{"compound": "PbNi₂Br₆", "space_group": "#162", "method": "optB88-vdW+U", "remark": "doubtful", "electron band mass [m₀]": 2.06}
{"compound": "PbHfS3", "space_group": "R3c", "system": "-2.4% biaxial strain in the (0001) plane, other dimensions held", "method": "hybrid DFT (HSE06)", "electron band mass [m₀]": 0.37}
{"compound": "pyrite platinum pernitride", "system": "(001) biaxial strain, ε_∥ = +1.6%, ε_⊥ = 0", "method": "TASK", "electron band mass [m₀]": 0.47}
{"compound": "Ti₂P₂O₉", "space_group": "#14", "method": "DFT (r2SCAN)", "remark": "doubtful", "electron band mass [m₀]": 5.58}